DFT results

Compound	Symmetry	Method	Remark	Result
tetragonal Ca2CoGa4Ge2	I4/mmm, No. 139	r2SCAN	-	4s orbital population per Ge atom (occupied states) 1.5; mean energy of the filled germanium 4s states measured from the Fermi level -8.24 eV; 4p orbital population per Ge atom (occupied states) 3.4; mean energy of the filled germanium 4p states measured from the Fermi level -2.47 eV
La2IrTe	R-3m	r2SCAN+rVV10	-	colour parameter L* 69; CIELAB a* 3; b* coordinate in CIELAB colour space -7; CIE 1976 a,b chroma 8
CaPt5Sb2	Immm	r2SCAN	-	Pt–Sb nearest-neighbor distance 2.55 Å; Ca–Pt nearest-neighbor distance 3.30 Å
RbBa2RuO5	Immm	HSE06	-	computed min. direct gap 2.74 eV
Ti2MnPdSb2	R3m	r2SCAN	-	intraband plasma frequency 1.33 eV; Fermi velocity vF (rms) 1.94 ×10⁵ m/s; interconnect figure of merit ρλ 65.4 ×10⁻¹⁶ Ω m²; smallest principal plasma frequency 0.52 eV; maximum plasma energy ħω_p 1.59 eV; electrical resistivity times electron mean free path (ρ·λ) for transport along the best axis 48.5 ×10⁻¹⁶ Ω m²
Y3Al3Ge2	Cmcm	r2SCAN	-	reflectance at a wavelength of 450 nm 50 %; reflectance at a wavelength of 550 nm 51 %; reflectance at a wavelength of 633 nm 53 %; reflectance at a wavelength of 650 nm 52 %
Sr2Mg3Ga2	C2/m	r2SCAN	metallic, and in good metals electrons carry most of the heat	K/G 1.74; longitudinal speed of sound 4.21 km/s; S-wave velocity VS 2.40 km/s; mean sound velocity vm 2.67 km/s; Debye temp. 264 K; minimum phonon thermal conductivity 0.55 W/m-K
monoclinic Ca3LaNi2	C2/m, No. 12	r2SCAN+rVV10	-	calcium 3d density of states at the Fermi energy per eV per calcium atom 0.48; lanthanum 5d density of states at the Fermi energy per eV per lanthanum atom 1.23; lanthanum 4f density of states at the Fermi energy per eV per lanthanum atom 0.081; nickel 3d density of states at the Fermi energy per eV per nickel atom 0.44
Hf2FeIn	P4/mmm	r2SCAN	-	volume per atom 18.8 A^3/atom
tetragonal CrGeO6Pd	P4_2nm, No. 102	HSE06	-	computed band-gap energy 2.22 eV
tetragonal CuGeRh	P4/nmm, No. 129	r2SCAN	-	4d orbital population per Rh atom (occupied states) 8.5; mean energy of the filled rhodium 4d states measured from the Fermi level -2.90 eV; 3d orbital population per Cu atom (occupied states) 9.7; mean energy of the filled copper 3d states measured from the Fermi level -3.89 eV; 4s orbital population per Ge atom (occupied states) 1.4; mean energy of the filled germanium 4s states measured from the Fermi level -10.06 eV
RbTlCdBr6	P312	r2SCAN+rVV10	-	CBM effective mass 0.83 m_e